| Crystal | Symmetry | System | Method | Remark | Result |
|---|---|---|---|---|---|
| beta-Ga2O3 | C2/m | Cd on Ga's site, on the Ga site with 6 O neighbours at a mean 2.00 Å, net spin 2 μB at charge +1 and 1 μB at charge 0 | HSE06 | the host also self-traps holes; such barriers missed their lab check, and real ones can be far lower | classical h⁺ capture barrier (CCD curve crossing, q_initial = 0) 0.00 eV; Marcus barrier for hole capture in charge state 0 0.01 eV |
| beta-trisilicon tetranitride | P63/m | Ge_Si–P_Si center, net spin 1 μB at charge 0 and 0 μB at charge -1, in a metastable form at charge -1 | HSE06 | one charge is never the lowest (negative U); from an extrapolated curve; such barriers missed their lab check, and real ones can be far lower | classical h⁺ capture barrier (CCD curve crossing, q_initial = -1) 1.68 eV |
| 4H-SiC | P63mc | P on Si's site next to a vacancy of Si, on the hexagonal site of Si and the quasi-cubic site of Si, net spin 2 μB at charge +1 and 3 μB at charge 0, in a metastable form at charge +1 | DD-r²SCAN | the same atoms are lower as another defect; may be a broken-symmetry spin state; the spin is unsure; such barriers missed their lab check, and real ones can be far lower | classical h⁺ capture barrier (CCD curve crossing, q_initial = 0) 0.33 eV; Marcus barrier for hole capture in charge state 0 0.38 eV |
| alpha-Al2O3 | R-3c | As on O's site, net spin 1 μB at charge 0 and 0 μB at charge -1 | DD-r²SCAN | such barriers missed their lab check, and real ones can be far lower | classical barrier for electron capture at charge state 0 (configuration-coordinate diagram) 2.09 eV; Eb (Marcus), electron capture, q = 0 2.09 eV |
| monoclinic zirconium(IV) oxide | P21/c | C_i defect, net spin 0 μB at charge 0 and 1 μB at charge -1, in a metastable form at charge 0 | HISS | one charge is never the lowest (negative U); a lower electronic state was found; such barriers missed their lab check, and real ones can be far lower | classical barrier for electron capture at charge state 0 (configuration-coordinate diagram) 0.03 eV; Eb (Marcus), electron capture, q = 0 0.01 eV |
| m-hafnium(IV) oxide | - | C_O–Sn_Hf center, on the O site with 3 Hf neighbours at a mean 2.08 Å, net spin 0 μB at charge +2 and 1 μB at charge +1, in a metastable form at charge +2 | DD-r²SCAN | a lower electronic state was found; one charge is never the lowest (negative U); the host also self-traps holes; such barriers missed their lab check, and real ones can be far lower | classical h⁺ capture barrier (CCD curve crossing, q_initial = +1) 0.40 eV; Marcus barrier for hole capture in charge state +1 0.30 eV |
| InGaZnO4 (indium gallium zinc oxide) | P2/m | W_In–O_i center, with its cations ordered, on the In site with 6 O neighbours at a mean 2.19 Å, net spin 1 μB at charge +2 and 0 μB at charge +1, in a metastable form at charge +2 | r2SCAN | one charge is never the lowest (negative U); one charge would lose its carrier to a band; such barriers missed their lab check, and real ones can be far lower | classical barrier for electron capture at charge state +2 (configuration-coordinate diagram) 0.07 eV; classical h⁺ capture barrier (CCD curve crossing, q_initial = +1) 0.50 eV |
| wurtzite AlN | P63mc | interstitial Al, net spin 0 μB at charge +1 and 1 μB at charge 0 | DD-r²SCAN | such barriers missed their lab check, and real ones can be far lower | classical barrier for electron capture at charge state +1 (configuration-coordinate diagram) 0.00 eV; Eb (Marcus), electron capture, q = +1 0.00 eV |
| bixbyite diindium trioxide | - | Ca_In defect, on the In site with 6 O neighbours at a mean 2.18 Å, net spin 2 μB at charge +1 and 1 μB at charge 0 | DD-r²SCAN | the same atoms are lower as another defect; the host also self-traps holes; from an extrapolated curve; such barriers missed their lab check, and real ones can be far lower | classical h⁺ capture barrier (CCD curve crossing, q_initial = 0) 0.00 eV; Marcus barrier for hole capture in charge state 0 0.02 eV |
| wurtzite GaN | P63mc | Mn on Ga's site next to a vacancy of N, net spin 5 μB at charge 0 and 4 μB at charge -1 | HISS | such barriers missed their lab check, and real ones can be far lower | classical barrier for electron capture at charge state 0 (configuration-coordinate diagram) 0.04 eV; Eb (Marcus), electron capture, q = 0 0.04 eV |
| diamond cubic elemental silicon | - | In_Si–Pt_Si center, net spin 1 μB at charge 0 and 0 μB at charge -1 | HSE06 | from an extrapolated curve; such barriers missed their lab check, and real ones can be far lower | classical barrier for electron capture at charge state 0 (configuration-coordinate diagram) 0.11 eV |
| ordered Hf0.5Zr0.5O2 | Pc | W_Hf–H_i center, net spin 1 μB at charge -2 and 0 μB at charge -3, in a metastable form at charge -2 | r2SCAN | such barriers missed their lab check, and real ones can be far lower | classical barrier for electron capture at charge state -2 (configuration-coordinate diagram) 0.05 eV; Eb (Marcus), electron capture, q = -2 0.04 eV |
| tetragonal rutile tin(IV) oxide | - | N_O defect, net spin 1 μB at charge 0 and 0 μB at charge -1 | DD-r²SCAN | such barriers missed their lab check, and real ones can be far lower | classical barrier for electron capture at charge state 0 (configuration-coordinate diagram) 0.02 eV; Eb (Marcus), electron capture, q = 0 0.02 eV; classical h⁺ capture barrier (CCD curve crossing, q_initial = -1) 1.16 eV; Marcus barrier for hole capture in charge state -1 1.07 eV |
| alpha-quartz silicon(IV) oxide | P3221 | Vac_Si–H_i center, net spin 1 μB at charge 0 and 0 μB at charge -1, in a metastable form at charge 0 and -1 | r2SCAN | from an extrapolated curve; such barriers missed their lab check, and real ones can be far lower | classical h⁺ capture barrier (CCD curve crossing, q_initial = -1) 0.26 eV |